Within r²SCAN, Sr4IrZn3 [Pmm2] is found to have a states at the Fermi level of 0.62 per eV per atom. Within r²SCAN, cubic Laves phase HfNi$_2$ is found to have a states at the Fermi level of 0.57 per eV per atom. Within r²SCAN, Ti4NiGe3 [I4/mcm] is found to have a states at the Fermi level of 0.66 per eV per atom. Within r²SCAN, Yb$_2$Ga [Pnma, orthorhombic] is found to have a states at the Fermi level of 1.62 per eV per atom. LaYIrPd [F-43m] was studied in r²SCAN, where its states at the Fermi level equals 0.56 per eV per atom. LaRu$_2$Zn$_3$ [P6/mmm, hexagonal] was studied in r²SCAN, where its states at the Fermi level equals 0.64 per eV per atom. SrPt$_2$In$_2$ [P2$_1$/m, monoclinic] was studied in r²SCAN, where its states at the Fermi level equals 0.45 per eV per atom. HfPt$_6$In [P4/mmm, tetragonal] was studied in r²SCAN, where its states at the Fermi level equals 0.51 per eV per atom. KCeCu$_2$P$_2$ [P-3m1, trigonal] was studied in r²SCAN, where its states at the Fermi level equals 0.29 per eV per atom. Mg$_2$PdAu$_2$ [C2/m, monoclinic] was studied in r²SCAN, where its states at the Fermi level equals 0.24 per eV per atom. Within r²SCAN, SrMg2Zn4 [I4/mmm] is found to have a states at the Fermi level of 0.23 per eV per atom. Within r²SCAN, Ti$_2$FeCo [Fm-3m, cubic] is found to have a states at the Fermi level of 0.44 per eV per atom. Ag$_5$Al [Cm, monoclinic] was studied in r²SCAN, where its states at the Fermi level equals 0.26 per eV per atom. Within r²SCAN, CaPt2Ge2 [C2/m] is found to have a states at the Fermi level of 0.30 per eV per atom. Within r²SCAN, Zr4Pt2O [I4/mmm] is found to have a states at the Fermi level of 0.37 per eV per atom. Within r²SCAN, SrAu5In [I-4m2] is found to have a states at the Fermi level of 0.26 per eV per atom.